{"formula": "ReNiSbO7", "sg": "P-3", "xc": "r²SCAN+U+rVV10", "calculated least direct gap [eV]": 3.57, "calculated band gap with spin-orbit coupling [eV]": 3.46}
{"formula": "In2WO6", "sg": "P321", "xc": "r²SCANh", "magnetic moment [μB per atom]": 0.0}
{"formula": "Rh17Nb4Te4", "sg": "C222", "xc": "r²SCAN", "calculated band gap [eV]": 0.0}
{"formula": "W2Ca5SrO12", "sg": "R3", "xc": "HSE", "electronic permittivity": 3.68, "lowest optical vibration at Γ [cm⁻¹]": 89, "highest vibration at Γ, with the longitudinal shift [cm⁻¹]": 839}
{"formula": "Ti3Al3La5O18", "sg": "P3", "xc": "HSE", "volume [Å³ per atom]": 12}
{"formula": "NaCaBiMoO6", "sg": "Pna21", "case": "(100) surface", "xc": "r²SCAN", "ionization energy [eV]": 6.7}
{"formula": "Ga4NiFe", "sg": "P4/mmm", "xc": "r²SCAN+rVV10", "magnetic moment [μB per atom]": 0.0}
{"formula": "Sn2InCuCo3Nb3", "sg": "Imm2", "case": "(1 3 0)-oriented surface, NSP calculation", "xc": "r²SCAN", "remark": "may be polar", "surface energy [J/m²]": 2.2}